Rb2TeSe4 in C2/m | r2SCAN+rVV10 | crystal density: 4.58 g/cc | decomposition energy ΔEd (compound minus competing phases): -31 meV per atom | cohesive energy (E_coh): 2.89 eV/atom
ArAs2 in P63/mmc | HSE06 | computed energy gap: 2.28 eV
Ti2SnO6 in C2/c | r2SCAN, of the electrons alone, at long wavelengths | index of refraction: 2.334 | birefringence Δn: 0.070
TlPbTe2Br2 in P4mm | r2SCAN+rVV10 | volume per atom: 31.5 Å³/atom
Sr2Cd3O5 in R3m | r2SCAN with spin-orbit coupling | CBM Rashba splitting parameter calculated with r²SCAN: 0.02 eV Å | r2SCAN VBM valley splitting: 0.000 meV
TlGe2I5 in I4/mcm | r2SCAN+rVV10 | electron effective mass for density of states calculations: 0.80 m_0 | electron effective mass in the lightest direction: 0.18 m_0 | energy separation to the next conduction band at the CBM: 0.82 eV | density of states effective mass of holes mdh: 2.62 m_0 | effective hole mass mh* along the direction of smallest mass: 1.05 m_0 | effective hole mass mh* along the direction of largest mass: 1.26 m_0
LiSbO3 in C2/m | r2SCAN, of the electrons alone, at long wavelengths | index of refraction: 1.805 | birefringence Δn: 0.220
IrReAs2Te2 in P21 | r2SCAN+rVV10 | crystal density: 10.71 g/cc | decomposition energy ΔEd (compound minus competing phases): 184 meV per atom | cohesive energy (E_coh): 4.63 eV/atom
SrPtHg8 in P4/mmm | r2SCAN, from the optical spectrum | intraband plasma energy ħω_p: 5.42 eV
B2SeS in R3m | r2SCAN+rVV10 | effective hole mass mh* along the direction of largest mass: 1.49 m_0 | vertical energy spacing from the valence band edge to the next band below: 1.01 eV | minimum CB to CB+1 separation ΔE_min around the CBM: 0.60 eV | smallest separation ΔE_min to the next band for near-edge hole states: 0.91 eV
Zr3Ga in Pm-3m | r2SCAN | crystal density: 6.96 g/cc | decomposition energy ΔEd (compound minus competing phases): 47 meV per atom | cohesive energy (E_coh): 5.33 eV/atom | density of states at the Fermi level: 0.64 per eV per atom
TiMoNi6 in P-6m2 | PBEsol | crystal density: 9.06 g/cc | density of states at the Fermi level: 0.58 per eV per atom
NaZnAs in P4/nmm | HSE06 | computed direct band gap: 1.22 eV
Ca2PBr in R-3m | r2SCAN+rVV10 | crystal density: 2.97 g/cc | decomposition energy ΔEd (compound minus competing phases): -39 meV per atom | cohesive energy (E_coh): 4.17 eV/atom
CsBaAs in P4/nmm | r2SCAN+rVV10 | crystal density: 4.31 g/cc | decomposition energy ΔEd (compound minus competing phases): 50 meV per atom | cohesive energy (E_coh): 2.99 eV/atom
NaCdSb in Pnma, temperature: 600, doping: 20 | scattering in proportion to the density of states in r2SCAN with spin-orbit coupling | thermoelectric power for 10²⁰ electrons/cm³ at 600 K assuming a relaxation time inversely proportional to the density of states: -40 uV/K | p-type Seebeck coefficient S (10²⁰ cm⁻³, 600 K, DOS-proportional scattering): 101 uV/K
Li2CdZnF6 in R3 | r2SCAN | crystal density: 4.62 g/cc | decomposition energy ΔEd (compound minus competing phases): 31 meV per atom | cohesive energy (E_coh): 3.86 eV/atom
RbNbBr3Cl3 in R3 | r2SCAN+rVV10 | magnetization M: 0.00 μB per atom
LiCuSnSe3 in Cm | a calculation of effective masses (r2SCAN on HSE06's structure, without spin-orbit coupling) | effective hole mass mh* along the direction of smallest mass: 0.29 m_0 | effective hole mass mh* along the direction of largest mass: 18.81 m_0 | vertical energy spacing from the valence band edge to the next band below: 0.70 eV | minimum CB to CB+1 separation ΔE_min around the CBM: 2.08 eV | smallest separation ΔE_min to the next band for near-edge hole states: 0.21 eV | direction-averaged effective mass of electrons or holes, whichever is heavier (r2SCAN): 0.76 m_0
PdInO2 in R-3m | r2SCAN | magnetization M: 0.00 μB per atom
Cs2Te2 in Immm | G₀W₀@r2SCAN (with r2SCAN's spin-orbit coupling added) | computed minimum direct band gap (G0W0+SOC): 2.94 eV | computed difference between the direct and fundamental band gaps (G0W0+SOC): 0.37 eV
BaBiI in I4/mmm | r2SCAN+rVV10 | magnetization M: 0.00 μB per atom
SrMnBr6 in R-3 | r2SCAN+U+rVV10 | volume per atom: 29.9 Å³/atom
LiNi6Si4 in P-6m2 | r2SCAN | r2SCAN resistivity of a square wire of width 8 nm at room temperature: 33.1 μΩ·cm